Computed values

DFT (r2SCAN) run on IrPd4In5 intermetallic [P4/mmm, No. 123] finished: ΔHf = -0.48 eV per atom
r2SCAN+rVV10 run on C8H10K2O10 [P21/c] finished: ΔHf = -0.98 eV per atom
DFT (r2SCAN) run on CsRb(BH4)2 [R-3m, No. 166] finished: valence-band separation Ev1 − Ev2 = 0.00 eV
DFT (r2SCAN) run on Fe3Co4Zn intermetallic [P4/mmm, No. 123] finished: volume per atom = 11.3 Å3/atom
r2SCAN+U run on K2NiTeO6 [R3, No. 146] finished: mean K Bader volume = 17.9 Å³, mean Ni Bader volume = 7.0 Å³, mean Te Bader volume = 8.9 Å³, mean O Bader volume = 14.4 Å³
r2SCAN+rVV10 run on strontium tin nitride (Sr3SnN) [Pm-3m, No. 221] finished: N_4d(EF) of Sr in states/(eV·Sr atom) = 0.45, N_5s(EF) of Sn in states/(eV·Sn atom) = 0.008, N_5p(EF) of Sn in states/(eV·Sn atom) = 1.85, N_2p(EF) of N in states/(eV·N atom) = 0.47
r2SCAN+rVV10 run on Hf(BH4)4 [P-43m, No. 215] finished: valence-band separation Ev1 − Ev2 = 0.39 eV
DFT (r2SCAN) run on Ti2GeSi [P21/m, No. 11] finished: Si 3p electron count per atom (filled states) = 3.0, Si 3p-band center vs. EF (occupied states) = -3.99 eV